Computed values

Li2CuCl4 (space group C2/m)
functional: r²SCAN
maximum local magnetic moment: 0.58 Bohr magnetons
net magnetization: 0.00 T
energetic preference for ferromagnetism over the lowest-lying alternative ordering: -6 meV per magnetic atom

Li4TiO4 (space group P-43m)
functional: HSE
calculated energy band gap: 6.46 eV